Computed values

Q: What does PBEsol give for Ge on the As site (GeAs) in TlBPAs (R3m, #160) (doped with 25% germanium)?
A: The D(E) averaged from about 0.4 eV below to about 0.4 eV above E<sub>F</sub> is 0.182 states/eV per atom.

Task: estimate the LDA result for Mg substituting for Bi in CsBi2 (Fd-3m) (1 in 16).
Answer: D(E) averaged from about 0.4 eV below to about 0.4 eV above E<sub>F</sub> 0.443 states/eV per atom

Task: estimate the PBEsol result for neutral interstitial Pt (Pt<sub>i</sub>) in CaF2-type PtAl<sub>2</sub> (48 atoms/cell).
Answer: D(E) averaged from about 0.4 eV below to about 0.4 eV above E<sub>F</sub> 0.352 states/eV per atom

Task: estimate the PBE+D3 result for Ba3SrSi8 (C2/m).
Answer: D(E) averaged from about 0.4 eV below to about 0.4 eV above E<sub>F</sub> 0.330 states/eV per atom

Task: estimate the r2SCAN result for Zr on the Hf site (Zr<sub>Hf</sub>) (site 1 of 2) in Hf<sub>3</sub>VN<sub>4</sub> (R-3m, #166) (doped with 16.7% zirconium).
Answer: D(E) averaged from about 0.4 eV below to about 0.4 eV above E<sub>F</sub> 0.447 states/eV per atom

Task: estimate the rVV10 result for Al<sub>4</sub>Ga<sub>2</sub>As<sub>3</sub>I<sub>3</sub> (Cm, #8).
Answer: D(E) averaged from about 0.4 eV below to about 0.4 eV above E<sub>F</sub> 0.250 states/eV per atom

Q: What does revTPSS give for Hf<sub>2</sub>IrPtSi<sub>2</sub> (Pmc2<sub>1</sub>, #26)?
A: The D(E) averaged from about 0.4 eV below to about 0.4 eV above E<sub>F</sub> is 0.465 states/eV per atom.

Task: estimate the r2SCAN+rVV10 result for Bi on the Sn site (BiSn) in A15 Nb<sub>3</sub>Sn (sublattice concentration 1/8) (remark: doubtful).
Answer: D(E) averaged from about 0.4 eV below to about 0.4 eV above E<sub>F</sub> 0.946 states/eV per atom